Calculated properties

tetragonal IrNi6Cu in P4/mmm, no. 123, Pt(Ni) (next to 4 Ir and 8 Ni), 1 out of 24; GGA-PBEsol; a-axis length: 3.583 Å; c-axis length: 6.957 Å; average distance from the impurity site to the 12 nearest atoms: 2.568 Å; ΔV/V (per-atom volumes): 1.785 %
orthorhombic ordered PbSnSe1.5Te0.5 in Amm2, no. 38; rVV10; average volume per atom: 30.3 Å³ per atom
tetragonal BaGaAl in P4/nmm, no. 129; optB86b-vdW; calculated HOMO-LUMO gap: 0.000 eV
tetragonal Sr2ZnGa4Ge3 in P-4m2, no. 115, neutral Zn(i), 40-atom cell, μ_i = μ_i(pure element); GGA-PBEsol; formation enthalpy: 1.76 eV